First-principles data

## LiMn16O32 [Pm]
r2SCAN+U results
formation energy from the elements: -1.85 eV/atom

## Zr2RhCu [P21/m]
r2SCAN+rVV10 results
formation energy from the elements: -0.52 eV/atom

## strontium yttrium oxide (SrY2O2) [#139]
PBEsol results
formation energy from the elements: -2.36 eV/atom

## barium strontium rhenium oxide (Ba3SrRe2O9) [#164]
r²SCAN results
formation energy from the elements: -2.57 eV/atom

## MoAl4 [Cmmm]
r²SCAN results
formation energy from the elements: 0.12 eV/atom

## Ti2WIn intermetallic [#225]
r²SCAN results
formation energy from the elements: -0.11 eV/atom

## indium zirconium telluride (InZr2Te4) [#12]
r²SCAN results
formation energy from the elements: -0.88 eV/atom

## strontium gallium germanide (SrGa3Ge) [#107]
r²SCAN results
formation energy from the elements: -0.41 eV/atom

## Ba2Ge3O8 [#14]
r2SCAN0 results
formation energy from the elements: -2.37 eV/atom

## Zr2Be2Zn intermetallic [#127]
r²SCAN results
formation energy from the elements: -0.27 eV/atom

## AgBC4N4 [P-43m]
r2SCAN+rVV10 results
formation energy from the elements: 0.33 eV/atom

## BiTeS3 [P21/m]
r2SCAN+rVV10 results
formation energy from the elements: -0.06 eV/atom

## manganese cobalt boride (MnCo3B4) [#6]
r²SCAN results
formation energy from the elements: -0.28 eV/atom

## radium copper zinc fluoride (RaCuZnF7) [#14]
r2SCAN+U results
formation energy from the elements: -2.72 eV/atom

## barium palladium germanide (BaPdGe2) [#59]
r²SCAN results
formation energy from the elements: -0.67 eV/atom

## titanium tantalum carbide (TiTa5C5) [#12]
r²SCAN results
formation energy from the elements: -0.76 eV/atom

## CsSbS2 [#14]
r²SCAN results
formation energy from the elements: -0.88 eV/atom

## CdAl12O19 [P63/mmc]
r2SCAN+rVV10 results
formation energy from the elements: -3.21 eV/atom

## thulium cadmium germanide (Tm2CdGe2) [#127]
r²SCAN results
formation energy from the elements: -0.78 eV/atom

## PuTa2Ru3 intermetallic [#123]
r²SCAN results
formation energy from the elements: -0.40 eV/atom

## lanthanum indium telluride (La5InTe4) [#87]
r2SCAN+rVV10 results
formation energy from the elements: -1.61 eV/atom

## mercury beryllium telluride (Hg2BeTe3) [#9]
HSE06 results
formation energy from the elements: -0.33 eV/atom

## diyttrium triselenide [#70]
r2SCAN+rVV10 results
formation energy from the elements: -2.19 eV/atom

## sodium iron silicide (NaFe2Si2) [#139]
r²SCAN results
formation energy from the elements: -0.02 eV/atom

## gold iridium telluride (AuIrTe4) [#10]
r2SCAN+rVV10 results
formation energy from the elements: -0.24 eV/atom

## zirconium copper oxide (Zr6CuO) [#2]
r²SCAN results
formation energy from the elements: -0.73 eV/atom

## Cr3Si-type Nb3Rh
r²SCAN results
formation energy from the elements: -0.32 eV/atom

## AgSbCl4 [#15]
r2SCAN+rVV10 results
formation energy from the elements: -0.91 eV/atom

## ScCd3 [P63/mmc]
r²SCAN results
formation energy from the elements: -0.25 eV/atom

## BaY2Se4 [Pnma]
r²SCAN results
formation energy from the elements: -2.31 eV/atom

## Ba10Bi4O3 [I4/mmm]
r²SCAN results
formation energy from the elements: -1.70 eV/atom

## zinc phosphide (ZnP) [#61]
r²SCAN results
formation energy from the elements: -0.25 eV/atom